Calculated properties

Cd2AsI(11-20) (R3m), 6.7 Å thin film by PBE (remark: doubtful: it includes the strain energy of another functional's geometry) => surface energy σ 0.2 J/m2
MgZnO2(100) (Ama2), 11.5 Å thin film by MACE-MPA-0 (machine-learned potential) => surface energy σ 1.3 J/m2
PtGe2(001) (Pnnm), 4.4 Å thin film by PBE (remark: doubtful: it includes the strain energy of another functional's geometry) => surface energy σ 0.9 J/m2
Ga4C3(11-20) (R-3m), 8.4 Å thin film by PBEsol => surface energy σ 1.5 J/m2